First-principles data

formula, symmetry, theory, formation energy from the elements [eV atom⁻¹]
Hf2TiAlC4, Pmmm, vdW-DF2, -0.54
MnIrCoGe, F-43m, HSE06, -0.47
NbRu2Mo3, Amm2, HSE06, -0.03
LiMn2IO6, R3, r2SCAN+rVV10, -1.51